Calculated properties

1. solution-phase oxidation of the Ge-Ge linkage of GeH(OH)2-GeH3 (a molecular cluster representing germanium) by H2O2 together with HCl in water, extra explicit H2O: 3, etchant: 1 M and preassociated, oxidation: multistep: B3LYP-D4/C-PCM (remark: this method missed its lab check; B3LYP-D4 and ωB97M-V disagree, so the saddle may be misplaced; ωB97M-V's barriers for Ge and SiGe are far above those from measured etch rates) Gibbs free energy rise ΔG (25 °C, between the two barrier-defining points of ωB97M-V) 105.0 kJ mol⁻¹
2. the aqueous cleavage of the Si-O bond of Si(CH3)2-O in the ring Si(CH3)2O(SiH2O) (a cluster model of a low-k organosilicate) by HF with H3O⁺, 3 further explicit waters, etchant at 1 mol/L, its parts already together, associative path: B3LYP-D4/C-PCM (remark: this method missed its lab check) Gibbs free energy rise ΔG (25 °C, between the two barrier-defining points of ωB97M-V) 35.9 kJ mol⁻¹
3. NH3-assisted hydrolysis of the Si–N bond in the silicon nitride cluster model Si(OH)3-NHSi(OH)3 in aqueous solution, associative pathway, 3 additional explicit waters, etchant concentration 1 mol/L: B3LYP-D4/C-PCM (remark: this method missed its lab check; ωB97M-V's Si-N barriers are far below those from measured etch rates) Gibbs free energy rise ΔG (25 °C, between the two barrier-defining points of ωB97M-V) 61.5 kJ mol⁻¹
4. the aqueous cleavage of the Si-O bond of Si(OSiH3)(OH)F-OSiH3 (a cluster model of SiO2) by HF with H3PO4, 3 further explicit waters, etchant at 1 mol/L, its parts already together, associative path: B3LYP-D4/C-PCM (remark: this method missed its lab check) Gibbs free energy rise ΔG (25 °C, between the two barrier-defining points of ωB97M-V) 43.5 kJ mol⁻¹